{"formula": "layered hexagonal (held flat) AlN with Li on 12.5% of the cation sites and P on 12.5% of the cation sites", "case": "stress-free, one quasi-random Al36Li6P6N48 cell", "xc": "HSE06 on r2SCAN+rVV10 geometries", "remark": "this method missed its lab check", "computed band gap Eg (counting any defect levels) [eV]": 1.6}
{"formula": "tetragonal (P42/nmc) ZrO2 with La on 6.25% of the cation sites and compensating vacancies on 1.56% of the O sites", "case": "clamped to the polar phase's (001) plane at -3% biaxial strain, in its own lowest orientation, one quasi-random Zr30La2O63 cell", "xc": "HSE06 on r2SCAN+rVV10 geometries", "remark": "not checked against measurements", "computed band gap Eg (counting any defect levels) [eV]": 5.6}